DFT results

Au on Si's site next to interstitial O in diamond cubic Si (Fd-3m) (charge +1, Cs symmetry) was studied in HSE06 at r²SCAN's lattice, where its ⟨d(O–Si)⟩ (defect O, 2 neighbors, 64-site cell, 1 k-point) equals 1.630 Å.